DFT results

According to DFT-HSE06, a thin (110)-oriented layer of MoNb (about 9 Å thick, with Ti for the outermost Nb) has a calculated band gap of 0.00 eV.

According to DFT-r2SCAN, the point defect Au_Mg (13-fold site) in Sn2CoMg6 (P-62m) (1 in 18) has an a-axis lattice constant of 8.119 Å, a c-axis length of 3.233 Å, a mean dopant–neighbour distance over the 13 closest atoms of 3.124 Å and a relative change in volume per atom of -0.749 %.

According to DSH, the point defect Br_i^{0} in CdYCsBr6 (P312) (27-atom cell) has a calculated E_gap (HOMO-LUMO) of 3.877 eV, a total magnetization of the cell of 1 Bohr magnetons and a largest atomic spin magnetic moment of 0.407 Bohr magnetons.

According to r2SCAN+SOC, AgCa2 (I4/mmm) (remark: doubtful: it includes the strain energy of another functional's geometry) has a ΔHf of -0.20 eV atom⁻¹.